Simulation summary

L12 Mn3Ge (Pm-3m) (+2.4% uniaxial strain along [001], other dimensions held) was studied in CHGNet 0.3.0 (machine-learned potential), where its lowest optical phonon at the zone centre (negative if imaginary) equals -76.76 cm⁻¹. Within PBEsol, Li3Zr3Pd2PtGa3 (Imm2) is found to have a shear modulus (Hill average) of 66.10 GPa, a Young's modulus (Hill average) of 169.8 GPa, a highest zone-centre vibration of the computed cell of 409.1 cm⁻¹, an energy of mixing from LiZrPtGa and LiZrPdGa in the F-43m structure of 0.059 meV/atom, a Poisson's ratio (Hill average) of 0.284 and a longitudinal speed of sound in a polycrystal of 5.164 km/s. Hf3Ta3Sn2 (R32) was studied in PBEsol, where its longitudinal speed of sound in a polycrystal equals 3.526 km/s, its transverse speed of sound in a polycrystal equals 1.345 km/s and its elastic Debye temperature equals 168.5 K. Within HSE12s, GeSi2 (I41/amd) is found to have a calculated smallest direct gap of 1.027 eV. Na2Au2Ba2TeSe3 (P1) was studied in PBEsol, where its bulk modulus equals 29 GPa. Within OFR2, WSi (P4/nmm) (+1% uniaxial strain along [100]) is found to have a density of states within about 0.2 eV of the Fermi level of 0.255 states/eV per atom, a mean Fermi velocity of 4.637 10⁵ m/s, an energy relative to the unstrained cell of 1.155 meV/atom and a uniaxial stress, positive in tension of 2.700 GPa. Within HSE06, BaCaOSe (P63mc) is found to have an elastic constant C13 of 35.74 GPa, an elastic constant C33 of 64.51 GPa, an elastic constant C44 of 23.95 GPa, a Poisson's ratio (Hill average) of 0.318, a longitudinal speed of sound in a polycrystal of 4.161 km/s and a transverse speed of sound in a polycrystal of 2.149 km/s. Zn2GeSiN4 (I-4) (biaxial ε∥ = -3%, (001) plane) was studied in EV93, where its calculated band gap equals 2.99 eV.